According to PET-OMat-S (machine-learned potential), trigonal Hf3Mo3CN5 (#156) has a heat of formation of -0.92 eV/atom. According to rVV10, monoclinic TiSnS4 (#10) (remark: doubtful: it includes the strain energy of another functional's geometry) has a heat of formation of -0.88 eV/atom. According to PBEsol, rhombohedral Zr5Al2C3 (#166) has a heat of formation of -0.77 eV/atom. According to SevenNet-0 (machine-learned potential), tetragonal Sr2LaTaO6 (#123) has a heat of formation of -2.83 eV/atom. According to PET-OMat-S (machine-learned potential), cubic Ti3NiSi8 (#221) has a heat of formation of -0.13 eV/atom. According to PBE, Tl4Cl3Br (Pmmm) has a heat of formation of -1.07 eV/atom. At the rVV10 level, Sn2SSe (Pmn21) shows a heat of formation of -0.54 eV/atom. According to MACE-MPA-0 (machine-learned potential), monoclinic Sc2Al3B3N8 (#6) has a heat of formation of -1.10 eV/atom. At the MACE-MPA-0 (machine-learned potential) level, CdAgZn2 (Fm-3m) shows a heat of formation of 0.04 eV/atom. At the PET-OMAD-S (machine-learned potential) level, In5PAs4 (R3m) shows a heat of formation of -0.19 eV/atom. According to MACE-MPA-0 (machine-learned potential), tetragonal Cd3S2Te (#139) has a heat of formation of -0.39 eV/atom. According to PBEsol, rutile iridium dioxide has a heat of formation of -0.89 eV/atom. In the lab, IrO2 (P42/mnm) shows a formation enthalpy of -58 kcal/mol, or -0.838 eV/atom (298 K). At the LDA level, tetragonal W4MnFeB4 (#83) (remark: doubtful: it includes the strain energy of another functional's geometry) shows a heat of formation of -0.47 eV/atom. According to RPBE, Ca2SiO4 (P21/c) (remark: doubtful: it includes the strain energy of another functional's geometry) has a heat of formation of -2.90 eV/atom. Experimentally, Ca2SiO4 (P21/c) has a formation enthalpy of -2255 kJ/mol (β (larnite), 298.15 K). At the RPBE level, rhombohedral LiAgSb2O6 (#155) (remark: doubtful: it includes the strain energy of another functional's geometry) shows a heat of formation of -0.93 eV/atom. At the PBEsol level, SrAl2TiO6 (R32) (remark: doubtful: it includes the strain energy of another functional's geometry) shows a heat of formation of -2.89 eV/atom. At the PET-OMat-S (machine-learned potential) level, CsY2CAs (P4mm) shows a heat of formation of -0.38 eV/atom. According to r²SCAN+rVV10, tetragonal MnFePd3Ni3 (#115) (remark: doubtful: it includes the strain energy of another functional's geometry) has a heat of formation of -0.18 eV/atom. According to PBEsol, rhombohedral GeSiCSn (#160) has a heat of formation of 0.43 eV/atom. According to SevenNet-l3i5 (machine-learned potential), triclinic YLuAl6O12 (#1) has a heat of formation of -3.07 eV/atom. According to PBE, orthorhombic AgCuHgI4 (#16) has a heat of formation of -0.39 eV/atom. According to rev-vdW-DF2, orthorhombic Pb4C3Ge (#38) has a heat of formation of 1.29 eV/atom. At the r2SCAN level, cubic Li3La (#221) shows a heat of formation of 0.28 eV/atom. At the PBE level, HfTi3O8 (Immm) (remark: doubtful: it includes the strain energy of another functional's geometry) shows a heat of formation of -3.14 eV/atom. According to LDA, Ta3Nb2N5 (Cm) (remark: doubtful: it includes the strain energy of another functional's geometry) has a heat of formation of -1.57 eV/atom. At the LDA level, orthorhombic SnO (stannous oxide) (#64) (remark: doubtful: it includes the strain energy of another functional's geometry) shows a heat of formation of -1.39 eV/atom. When SnO (romarchite, P4/nmm) is measured, the formation enthalpy is -285.8 kJ/mol. At the PET-OMat-S (machine-learned potential) level, trigonal ordered InSb0.25As0.75 (#156) shows a heat of formation of -0.18 eV/atom. At the optB88-vdW level, hexagonal Pd2CuSn (#187) (remark: doubtful: it includes the strain energy of another functional's geometry) shows a heat of formation of -0.16 eV/atom. According to PBE, B2 rubidium bromide has a heat of formation of -1.79 eV/atom. Measurements on RbBr (Fm-3m) find a formation enthalpy of -2.02 eV/atom (298 K). According to LDA, rhombohedral Pb2ZrSnO6 (#160) (remark: doubtful: it includes the strain energy of another functional's geometry) has a heat of formation of -2.15 eV/atom. At the MACE-MPA-0 (machine-learned potential) level, Al3B5N8 (P3m1) (remark: doubtful: it includes the strain energy of another functional's geometry) shows a heat of formation of -0.61 eV/atom. According to PBE, trigonal Hf2NbC3 (#164) has a heat of formation of -0.88 eV/atom.